crystal & system & method & remark & result \\
\hline
gas-phase reaction [InH2Br]2 → 2 InH2Br & - & a collision-limit estimate on PBE0-D3(BJ) & not checked against measurements & log10 of the upper limit to the high-pressure-limit rate constant (s⁻¹) at 200 °C 4.4; log10 of the upper limit to the high-pressure-limit rate constant (s⁻¹) at 300 °C 6.7; log10 of the upper limit to the high-pressure-limit rate constant (s⁻¹) at 400 °C 8.3 \\
gas-phase reaction BMe(OMe)2 → B(OMe)2 + Me & - & a collision-limit estimate on r²SCAN-D4//PBE0-D3(BJ) & not checked against measurements & log10 of the upper limit to the high-pressure-limit rate constant (s⁻¹) at 200 °C -26.9; log10 of the upper limit to the high-pressure-limit rate constant (s⁻¹) at 300 °C -19.0; log10 of the upper limit to the high-pressure-limit rate constant (s⁻¹) at 400 °C -13.4 \\
the gas-phase reaction Ti(OtBu)4 → Ti(OtBu)3 + OtBu & - & a collision-limit estimate on PBE0-D3(BJ) & not checked against measurements & log10 of the upper limit to the high-pressure-limit rate constant (s⁻¹) at 200 °C -21.4; log10 of the upper limit to the high-pressure-limit rate constant (s⁻¹) at 300 °C -13.7; log10 of the upper limit to the high-pressure-limit rate constant (s⁻¹) at 400 °C -8.3 \\
gas-phase reaction InBr3(PMe3) → InBr3 + PMe3 & - & a collision-limit estimate on r²SCAN-D4//PBE0-D3(BJ) & not checked against measurements & log10 of the upper limit to the high-pressure-limit rate constant (s⁻¹) at 200 °C 2.7; log10 of the upper limit to the high-pressure-limit rate constant (s⁻¹) at 300 °C 5.4; log10 of the upper limit to the high-pressure-limit rate constant (s⁻¹) at 400 °C 7.3 \\
gas-phase reaction GeCl3(OSiH3) → GeCl2(OSiH3) + Cl & - & a collision-limit estimate on ωB97M-V//PBE0-D3(BJ) & not checked against measurements & log10 of the upper limit to the high-pressure-limit rate constant (s⁻¹) at 200 °C -24.7; log10 of the upper limit to the high-pressure-limit rate constant (s⁻¹) at 300 °C -17.5; log10 of the upper limit to the high-pressure-limit rate constant (s⁻¹) at 400 °C -12.4 \\
gas-phase reaction CH3I → CH3 + I & - & a collision-limit estimate on ωB97M-V//PBE0-D3(BJ) & not checked against measurements & log10 of the upper limit to the high-pressure-limit rate constant (s⁻¹) at 200 °C -8.5; log10 of the upper limit to the high-pressure-limit rate constant (s⁻¹) at 300 °C -4.1; log10 of the upper limit to the high-pressure-limit rate constant (s⁻¹) at 400 °C -1.0 \\
gas-phase reaction ScCp2(iBu) → ScCp2 + iBu & - & a collision-limit estimate on ωB97M-V//PBE0-D3(BJ) & not checked against measurements & log10 of the upper limit to the high-pressure-limit rate constant (s⁻¹) at 200 °C -6.0; log10 of the upper limit to the high-pressure-limit rate constant (s⁻¹) at 300 °C -1.2; log10 of the upper limit to the high-pressure-limit rate constant (s⁻¹) at 400 °C 2.1 \\
gas-phase reaction GaHF2 → GaHF + F & - & a collision-limit estimate on PBE0-D3(BJ) & not checked against measurements & log10 of the upper limit to the high-pressure-limit rate constant (s⁻¹) at 200 °C -39.6; log10 of the upper limit to the high-pressure-limit rate constant (s⁻¹) at 300 °C -29.7; log10 of the upper limit to the high-pressure-limit rate constant (s⁻¹) at 400 °C -22.7 \\
gas-phase reaction Ir(nacnac)3 → Ir(nacnac)2 + nacnac & nacnac: N,N'-dimethyl-2,4-pentanediiminato & a collision-limit estimate on PBE0-D3(BJ) & not checked against measurements & log10 of the upper limit to the high-pressure-limit rate constant (s⁻¹) at 200 °C -14.6; log10 of the upper limit to the high-pressure-limit rate constant (s⁻¹) at 300 °C -8.0; log10 of the upper limit to the high-pressure-limit rate constant (s⁻¹) at 400 °C -3.4 \\
gas-phase reaction NbEt5 → NbEt4 + Et & - & a collision-limit estimate on PBE0-D3(BJ) & not checked against measurements & log10 of the upper limit to the high-pressure-limit rate constant (s⁻¹) at 200 °C 3.3; log10 of the upper limit to the high-pressure-limit rate constant (s⁻¹) at 300 °C 6.4; log10 of the upper limit to the high-pressure-limit rate constant (s⁻¹) at 400 °C 8.6 \\
gas-phase reaction [Sn(OH)4]2 → 2 Sn(OH)4 & - & a collision-limit estimate on ωB97M(2)//PBE0-D3(BJ) & not checked against measurements & log10 of the upper limit to the high-pressure-limit rate constant (s⁻¹) at 200 °C 6.7; log10 of the upper limit to the high-pressure-limit rate constant (s⁻¹) at 300 °C 9.1; log10 of the upper limit to the high-pressure-limit rate constant (s⁻¹) at 400 °C 10.8 \\
the gas-phase reaction NH3 → NH2 + H & - & a collision-limit estimate on PBE0-D3(BJ) & not checked against measurements & log10 of the upper limit to the high-pressure-limit rate constant (s⁻¹) at 200 °C -31.3; log10 of the upper limit to the high-pressure-limit rate constant (s⁻¹) at 300 °C -22.9; log10 of the upper limit to the high-pressure-limit rate constant (s⁻¹) at 400 °C -16.9 \\
gas-phase reaction GaH2(SiH3) → GaH(SiH3) + H & - & a collision-limit estimate on ωB97M-V//PBE0-D3(BJ) & not checked against measurements & log10 of the upper limit to the high-pressure-limit rate constant (s⁻¹) at 200 °C -19.7; log10 of the upper limit to the high-pressure-limit rate constant (s⁻¹) at 300 °C -13.4; log10 of the upper limit to the high-pressure-limit rate constant (s⁻¹) at 400 °C -9.0 \\
gas-phase reaction HfBr2 → HfBr + Br & - & a collision-limit estimate on PBE0-D3(BJ) & not checked against measurements; spin-orbit coupling is treated only roughly & log10 of the upper limit to the high-pressure-limit rate constant (s⁻¹) at 200 °C -33.9; log10 of the upper limit to the high-pressure-limit rate constant (s⁻¹) at 300 °C -25.2; log10 of the upper limit to the high-pressure-limit rate constant (s⁻¹) at 400 °C -19.0 \\
the gas-phase reaction Co(triaz)2 → Co(triaz) + triaz & triaz: 1,3-diisopropyltriazenido & a collision-limit estimate on ωB97M(2)//PBE0-D3(BJ) & not checked against measurements; a ground state's spin is unsure & log10 of the upper limit to the high-pressure-limit rate constant (s⁻¹) at 200 °C -21.5; log10 of the upper limit to the high-pressure-limit rate constant (s⁻¹) at 300 °C -14.3; log10 of the upper limit to the high-pressure-limit rate constant (s⁻¹) at 400 °C -9.2 \\
gas-phase reaction AlCl2(NH2) → AlCl2 + NH2 & - & a collision-limit estimate on ωB97M-V//PBE0-D3(BJ) & not checked against measurements & log10 of the upper limit to the high-pressure-limit rate constant (s⁻¹) at 200 °C -31.7; log10 of the upper limit to the high-pressure-limit rate constant (s⁻¹) at 300 °C -23.0; log10 of the upper limit to the high-pressure-limit rate constant (s⁻¹) at 400 °C -17.0 \\
gas-phase reaction Cu(nacnac)(OH2) → Cu(nacnac) + H2O & nacnac: N,N'-dimethyl-2,4-pentanediiminato & a collision-limit estimate on ωB97M-V//PBE0-D3(BJ) & not checked against measurements & log10 of the upper limit to the high-pressure-limit rate constant (s⁻¹) at 200 °C 12.6 \\
gas-phase reaction ZrCl3(NHMe) → ZrCl3 + NHMe & - & a collision-limit estimate on PBE0-D3(BJ) & not checked against measurements & log10 of the upper limit to the high-pressure-limit rate constant (s⁻¹) at 200 °C -23.7; log10 of the upper limit to the high-pressure-limit rate constant (s⁻¹) at 300 °C -16.3; log10 of the upper limit to the high-pressure-limit rate constant (s⁻¹) at 400 °C -11.2 \\
gas-phase reaction SiMe3(NHSiMe3) → SiMe2(NHSiMe3) + Me & - & a collision-limit estimate on r²SCAN-D4//PBE0-D3(BJ) & not checked against measurements & log10 of the upper limit to the high-pressure-limit rate constant (s⁻¹) at 200 °C -20.2; log10 of the upper limit to the high-pressure-limit rate constant (s⁻¹) at 300 °C -13.4; log10 of the upper limit to the high-pressure-limit rate constant (s⁻¹) at 400 °C -8.6 \\
the gas-phase reaction SiH2(PH3) → SiH2 + PH3 & - & a collision-limit estimate on PBE0-D3(BJ) & not checked against measurements & log10 of the upper limit to the high-pressure-limit rate constant (s⁻¹) at 200 °C 3.2; log10 of the upper limit to the high-pressure-limit rate constant (s⁻¹) at 300 °C 5.6; log10 of the upper limit to the high-pressure-limit rate constant (s⁻¹) at 400 °C 7.2 \\
gas-phase reaction SeH(NHtBu) → SeH + NHtBu & - & a collision-limit estimate on CCSD(T)//PBE0-D3(BJ) & not checked against measurements & log10 of the upper limit to the high-pressure-limit rate constant (s⁻¹) at 200 °C -6.3; log10 of the upper limit to the high-pressure-limit rate constant (s⁻¹) at 300 °C -2.1; log10 of the upper limit to the high-pressure-limit rate constant (s⁻¹) at 400 °C 0.9 \\
gas-phase reaction Sb(tBu)3 → Sb(tBu)2 + tBu & - & a collision-limit estimate on r²SCAN-D4//PBE0-D3(BJ) & not checked against measurements & log10 of the upper limit to the high-pressure-limit rate constant (s⁻¹) at 200 °C 3.3; log10 of the upper limit to the high-pressure-limit rate constant (s⁻¹) at 300 °C 6.3; log10 of the upper limit to the high-pressure-limit rate constant (s⁻¹) at 400 °C 8.5 \\
gas-phase reaction Pt(tfac)2 → Pt(tfac) + tfac & tfac: trifluoroacetylacetonato & a collision-limit estimate on CCSD(T)//PBE0-D3(BJ) & not checked against measurements & log10 of the upper limit to the high-pressure-limit rate constant (s⁻¹) at 200 °C -29.9; log10 of the upper limit to the high-pressure-limit rate constant (s⁻¹) at 300 °C -20.7; log10 of the upper limit to the high-pressure-limit rate constant (s⁻¹) at 400 °C -14.3 \\
the gas-phase reaction Hf(MeCp)F3 → Hf(MeCp)F2 + F & - & a collision-limit estimate on ωB97M(2)//PBE0-D3(BJ) & not checked against measurements & log10 of the upper limit to the high-pressure-limit rate constant (s⁻¹) at 200 °C -54.2; log10 of the upper limit to the high-pressure-limit rate constant (s⁻¹) at 300 °C -41.8; log10 of the upper limit to the high-pressure-limit rate constant (s⁻¹) at 400 °C -33.1 \\